Simulation summary

compound; space group; case; theory; result; experiment
UCo2B2; I4/mmm; -; r2SCAN; magnetic moment 0.00 μB per atom; -
barium nitride hydride (Ba2NH); No. 166; -; G0W0@r2SCAN, before the exciton; calculated band gap by G0W0, before the exciton 2.09 eV; -
CoNiLi2O4; No. 10; -; r2SCAN+U; formation energy -1.59 eV per atom; -
La3Cr2N6; I4/mmm; no spin; r2SCAN; "shear modulus 74 GPa; Young's modulus 193 GPa"; -
hexagonal yttrium orthoaluminate; No. 194; -; HSE06; calculated band gap 5.35 eV; -
LiSc7Mg2; P-6m2; -; PBE; "density 2.53 g/cm³; energy above competing phases 33 meV/atom; cohesive energy 3.33 eV/atom; states at Fermi level 1.47 per eV per atom"; -
TiRbCl3; No. 221; -; r2SCAN+U+rVV10; calculated least direct gap 2.09 eV; -
Li4BN5; No. 123; -; r2SCAN; electronic permittivity 2.88; -
Ba3BeMn2O6; C2; -; a learned potential, on a structure that the potential relaxed and DFT didn't; "volume by a learned potential, on a structure that it relaxed and DFT didn't 15.87 Å³ per atom; formation energy by a learned potential, on a structure that it relaxed and DFT didn't -2.639 eV per atom; energy above rivals by a learned potential, on a structure that it relaxed and DFT didn't 29 meV per atom"; -
CoCrO3; R3c; -; r2SCAN+rVV10; "density 5.88 g/cm³; energy above competing phases 27 meV/atom; cohesive energy 5.37 eV/atom"; -
monoclinic WO2; P21/c; -; r2SCAN+U; density 10.46 g/cm³; density 10.8 g/cm³
Pt2CoFe; No. 44; -; r2SCAN+rVV10; "largest atomic moment 3.38 μB; magnetisation 1.28 T; size of the spin polarisation at Fermi level 42 %; lead of parallel spins over the best other order 40 meV per magnetic atom"; -